Formula	Symmetry	Functional	Result
La$_{2}$MgSi$_{2}$	P4/mbm, tetragonal	r²SCAN	mean Bader basin volume (La) 24.8 Å³; mean Bader basin volume (Mg) 15.4 Å³; mean Bader basin volume (Si) 31.3 Å³
CaNbO$_{4}$	P-1, triclinic	r²SCAN	mean Bader basin volume (Ca) 12.4 Å³; mean Bader basin volume (Nb) 9.4 Å³; mean Bader basin volume (O) 15.5 Å³